Simulation summary

When the reaction O-H* + MoCl5 → O-MoCl4* + HCl at a full inhibitor layer of pivalic acid (bound by tBuCOOH + OH* → C5H9O2* + H2O; 2.8 per nm²), less one molecule per cell, on amorphous SiO2 surface with an OH density of 4.1 nm⁻² (1.45 nm² cell, gas at 10 Pa) is calculated with transition-state theory on optB88-vdW//r2SCAN+rVV10 (remark: not checked against measurements; one patch of a glass that a learned potential made; the slab has a lower form; with estimated vibrations), the Arrhenius activation energy E_a with the adsorbed state as initial state, T = 400 °C is 1.07 eV, the log10 of the forward rate constant from the adsorbed state (s⁻¹) at 400 °C is 5.2, the log10(k_rev/s⁻¹) at 400 °C is 8.5, the E_a,des of the gaseous product at 400 °C (Arrhenius) is 0.27 eV, the lg(k_des/s⁻¹) for gaseous product desorption, T = 400 °C is 12.3 and the base-10 logarithm of the reactive sticking coefficient, 400 °C is -3.5.
When the reaction N-H* + MoO2Cl2 → N-MoO2Cl* + HCl at a full inhibitor layer of 2,2,6,6-tetramethyl-3,5-heptanedione (enol) (bound by Hthd + NH2* → C11H19O2* + NH3; 1.7 per nm²), less one molecule per cell, on amorphous Si3N4 with 4.3 NH2 and 4.3 NH per nm² (1.16 nm² cell, gas at 10 Pa) is calculated with transition-state theory on HSE06-D3(BJ)//r2SCAN+rVV10 (remark: not checked against measurements; its edge-sharing tetrahedra may be unusually reactive; one patch of a glass that a learned potential made; the reference layer relaxed to a lower form; the slab has a lower form; with estimated vibrations), the Arrhenius activation energy E_a with the adsorbed state as initial state, T = 400 °C is 1.07 eV, the log10 of the forward rate constant from the adsorbed state (s⁻¹) at 400 °C is 5.2, the log10(k_rev/s⁻¹) at 400 °C is 10.3, the E_a,des of the gaseous product at 400 °C (Arrhenius) is 0.39 eV, the lg(k_des/s⁻¹) for gaseous product desorption, T = 400 °C is 12.2 and the base-10 logarithm of the reactive sticking coefficient, 400 °C is -2.1.